First-principles data

r2SCAN+rVV10 predicts that a gain peak (mostly the Ge-H stretch of GeH bonded to three Ge) in the infrared difference spectrum (after less before, reacting groups only, field normal to the surface, 20 cm-1 line width) of the step Ge-H* + Hf(NMe2)4 → Ge-Hf(NMe2)3* + HNMe2 on Ge(111), with one H on each top Ge atom (1.2 nm² cell) (remark: the product may have lower forms) has a harmonic wavenumber of 2026 cm-1.
DFT (r2SCAN) gives an extra Ni atom in amorphous SiO2 with one OH group to six Si (charge +1, mean over cells) (remark: not checked against measurements; the glass is a bond-switching model) a barrier to migrate 10 Å from its lowest site of 1.00 eV.
r2SCAN+rVV10//rev-vdW-DF2 predicts that CH2CH2OH on Me-amd-precovered Ru(0001) (3.1 Me-amd/nm²) (1.59 nm² cell, Me-amd: N,N'-dimethylacetamidinate) (remark: the same calculation in rev-vdW-DF2 missed its lab check on clean surfaces; the clean surface's cell may differ in width) has a change in adsorption energy from the clean surface (positive if weaker) of 1.08 eV.
G0W0@ωB97X-D3(BJ)//ωB97X-D3(BJ) predicts that gaseous MnCl(CO)2 (name: dicarbonylchloromanganese) (remark: not checked against measurements) has a binding energy of occupied level 19 (counted from the highest, with levels of like energy grouped) of 35.8 eV.
r2SCAN on r2SCAN+rVV10 geometries gives a Cl atom (in C6H18Cl2GeSbSi2; bonded to Ge; accepting an H bond from O; one of 2 alike) of the adsorbed product of the step O-GeCl3* + Sb(SiMe3)3 → O-GeCl2(Sb(SiMe3)2)* + SiMe3Cl (earlier: GeCl4 binds at O-H and loses Cl as HCl) on α-cristobalite SiO2 (101) with silanol number α_OH = 4.9 nm⁻² (single silanols) (at a coverage of 0.61/nm²) (remark: the product may have lower forms; less sure, as electrons probably drifted into a level that the hole pulls down) a Bader charge of Cl (with the core hole, counting its charge) of 0.10 e and an adsorbate's gain of Bader electrons with the core hole (which overstates the charge transfer) of 0.11.
PW6B95-D3(BJ)//ωB97X-D3(BJ) gives the reactant complex of the gas-phase ligand exchange NbH2F3 + AlH3 → NbH3F2 + AlH2F (singlet) (remark: not checked against measurements) an enthalpy at 298 K relative to the separated reactants of -134.5 kJ/mol.
DD-r2SCAN predicts that Na on Ca's site next to Y on Ca's site in CaF2 [Fm-3m] (in its lowest form at each charge) (remark: not checked against measurements) has a relaxation volume (charge +1, Fermi level at the valence band top) of 1.5 Å³ and a relaxation volume (charge +1, Fermi level at the conduction band bottom) of 12.8 Å³.
RPBE//r2SCAN+rVV10 gives the etch step (*Si)GeH2(OH) + HF(g) + H2O(g) → *SiH + GeH2F(OH)(g) + H2O(g) (HF breaking the last Ge-Si back bond, with H2O as the proton's relay) on slab of Si(111) whose top-layer atoms are each capped with one H (periodic slab with a lateral area of 1.15 nm²) (remark: r2SCAN+rVV10 missed its lab check on barriers; a higher saddle may lie on the way; a lower path may exist; the reference surface relaxed to a lower form; the saddle covers only part of the step) an activation barrier (from the adsorbed state) of 1.91 eV, a transition-state energy (relative to the separated reactants) of 1.40 eV and a reverse barrier (from the adsorbed products) of 1.79 eV.
rev-vdW-DF2 predicts that the reaction MoI2* + H* → MoI* + HI* on Mo/Si-terminated tetragonal MoSi2(110) (remark: a lower path, on which other bonds change too, may exist) has a Mo-I distance in the transition state (breaking bond) of 4.36 Å, a I-H distance in the transition state (forming bond) of 1.77 Å, a magnitude of the transition state's imaginary frequency (rigid slab) of 293 cm-1, a net Bader charge on the adsorbate in the transition state of -0.49 e and a zero-point correction to the forward barrier of -0.05 eV.
HSE06 on r2SCAN+rVV10 geometries predicts that a bilayer of GaSe-type GaInSe2 (Se-Ga-In-Se from the bottom) on SnSe2 in AbC BaaB stacking (stacking listed bottom to top, anions in uppercase, layers strained to a common in-plane lattice constant) (remark: not checked against measurements) has a calculated band gap of 1.07 eV.
r2SCAN+rVV10 in VASP predicts that ZnEt2 adsorbed on bare α-Al2O3(1-102) (coverage 0.82 per nm², intact) (remark: not checked against measurements) has an adsorption energy (negative if bound) of -1.72 eV.
LAK on r2SCAN geometries gives an O atom (bonded to 1 In and 3 Ga; 2.58 Å from the defect) at an O vacancy holding one H (charge +1; as H on metal; the missing O was bonded to 1 In and 2 Ga; nearest metals Ga at 1.9 Å, Ga at 2.2 Å, In at 2.8 Å, In at 3.4 Å and In at 3.5 Å) in amorphous indium gallium zinc oxide with an atomic ratio of In:Ga:Zn = 3:1:1 (remark: such values missed their lab check; a learned potential made the glass) a quadrupole coupling C_Q of ¹⁷O of 2.06 MHz.
hybrid DFT (HSE06) predicts that a regular Hf-O bond near the interface of amorphous HfO2 on amorphous SiO2 (model 2) (0.9 Å into the amorphous HfO2 from interface 1, total charge 0, reaction: among the atoms of Hf-O + H2, a step that breaks Hf-O and H-H and forms Hf-O, Hf-H, Hf-O and O-H) (remark: one path at one site in one model; may include a change elsewhere in the stack; the end differs between HSE06 and r2SCAN; not checked against measurements) has an energy of the final state relative to the neutral site alone and H2 in the gas of 1.30 eV.
DFT (r2SCAN) gives Ce-doped Zn2SnO4 (P4122), 25% Ce_Sn, 3.1×10²¹ cm⁻³ (periodic dopants in the neutral charge state, lattice vectors of the r2SCAN-relaxed undoped host, spin-orbit effects omitted) (remark: not checked against measurements) a number of free carriers per dopant in the host's bands of 0.00.
ωB97M-V/C-PCM//B3LYP-D4 gives H3PO4-mediated Al–N bond scission in the AlN model cluster Al(NH2)2(NH3)-NHAl(NH2)2(NH3) in water (3 additional explicit water molecules, 1 M etchant, pathway in which the metal first binds the incoming group) (remark: this method missed its lab check; includes the metal's uptake of water; the metal may hold too few waters; forms with a further bridge, which can be much lower, were left out) a Gibbs energy of the reactant complex relative to the separated reactants (25 °C) of -292.5 kJ/mol, a Gibbs energy of the first transition state relative to the separated reactants (Al-O forms, 25 °C) of -284.0 kJ/mol, a Gibbs energy of the intermediate relative to the separated reactants (with the bond whole and a new group other than water on the metal, 25 °C) of -332.0 kJ/mol, a Gibbs energy of the second transition state relative to the separated reactants (Al-N breaks, 25 °C) of -284.7 kJ/mol and a Gibbs energy of the product complex relative to the separated reactants (25 °C) of -375.2 kJ/mol.
hybrid DFT (HSE06) gives F on O's site next to Y on Zr's site in monoclinic ZrO2 [P21/c] (charge -1, spin 1/2, on the O site with 3 Zr at a mean 2.09 Å, about C1 symmetry, nucleus: Zr with 7 O at 2.06 to 2.25 Å, 3.4 Å from the atom with the most spin) (remark: not checked against measurements) a quadrupole coupling eQVzz/h of ⁹¹Zr of -26.3 MHz and a field-gradient asymmetry η of 0.64.
hybrid DFT (HSE06) gives Ca on Hf's site next to F on O's site in monoclinic HfO2 [P21/c] (charge 0, spin 1/2, on the O site with 3 Hf at a mean 2.08 Å, about C1 symmetry, nucleus: Ca with 1 F at 2.23 Å and 6 O at 2.25 to 2.38 Å, part of the defect, 2.35 Å from the atom with the most spin) (remark: this charge is never the stable one) a net spin on the atom (in its Voronoi cell) of 0.015 electrons, a net s spin on the atom (in its PAW sphere) of 0.004 electrons, a net p spin on the atom (in its PAW sphere) of 0.004 electrons and a net d spin on the atom (in its PAW sphere) of 0.006 electrons.
hybrid DFT (HSE06) predicts that the Be_i-Fe_Ga associate in GaN (charge +1, spin 2, about Cs symmetry, nucleus: Fe with 4 N at 1.93 to 2.19 Å and 1 Be at 2.24 Å, part of the defect and with the most spin) (remark: transition-metal guests' couplings missed their lab check; the orbital term is left out, and may be large) has a principal ⁵⁷Fe hyperfine value (smallest in size) of 4.65 MHz, a principal ⁵⁷Fe hyperfine value (middle in size) of -11.0 MHz, a principal ⁵⁷Fe hyperfine value (largest in size) of -13.5 MHz and a core-polarization part of the isotropic ⁵⁷Fe hyperfine coupling of -28.9 MHz.
r2SCAN+rVV10 predicts that OH adsorbed on bare Cu(110) (coverage 0.93 per nm², intact) has a deformation energy of the surface of 0.09 eV, a deformation energy of the adsorbate of 0.00 eV, an interaction energy of the deformed adsorbate and surface of -3.56 eV, a nonlocal dispersion term of the adsorption energy of -0.10 eV, a zero-point energy change on adsorption of 0.13 eV and a highest harmonic wavenumber of the adsorbate of 3787 cm-1.
hybrid DFT (HSE06) predicts that Al on Si's site next to B on Si's site in β-Si3N4 [P63/m] (in its lowest form at each charge) (remark: not checked against measurements) has a lowest principal value of the elastic dipole (positive if it expands the crystal) (charge 0) of -17.6 eV, a middle principal value of the elastic dipole (positive if it expands the crystal) (charge 0) of 0.6 eV and a highest principal value of the elastic dipole (positive if it expands the crystal) (charge 0) of 13.6 eV.
r2SCAN+rVV10 predicts that (Sr, Nb) co-doped monoclinic Hf0.5Zr0.5O2 (P21/c) with 6.25% Sr and 12.5% Nb on the cation sites (fully relaxed Hf13Zr13Nb4Sr2O64 supercell, one special quasi-random structure) has a density of 7.555 g/cm³ and an effective polar phonon frequency of 332 cm-1.
LAK on r2SCAN geometries gives an In atom (neighbours O at 2.13, 2.19, 2.20, 2.23 and 2.26 Å; H at 1.95 Å; nearest metal Zn at 3.07 Å; 1.95 Å from the defect) at an O vacancy holding one H (charge -1; as H on metal; the missing O was bonded to 3 In; nearest metals In at 2.1 Å, In at 2.2 Å, In at 2.3 Å, Zn at 3.1 Å and Zn at 3.2 Å) in amorphous In-Zn-O with In:Zn = 1:1 (remark: such values missed their lab check, which had only other elements; a learned potential made the glass; it may ionize in a larger cell; metals trap two of the electrons, and in HSE06 such forms are almost never as stable as charge +1) a quadrupole coupling C_Q of ¹¹⁵In of -132 MHz and a field-gradient asymmetry η of 0.62.
HSE06 on r2SCAN geometries predicts that an O atom (bonded to 1 In, 1 Ga and 1 Zn at 1.82 to 2.12 Å) (the lower in coupling of 2 such) in amorphous indium gallium zinc oxide with an atomic ratio of In:Ga:Zn = 1:3:6 (pristine structure from quench run 8) (remark: such values missed their lab check; a learned potential made the glass) has a quadrupole coupling C_Q of ¹⁷O of -4.55 MHz.
optB86b-vdW on r2SCAN geometries gives La on Mo's site in MoP [P-6m2] (rich limits set by the pure elements or spontaneous vacancies, ignoring other compounds) (remark: not checked against measurements) a solution energy (Mo-rich, La from bulk La) of 2.55 eV and a solution energy (P-rich, La from bulk La) of 1.18 eV.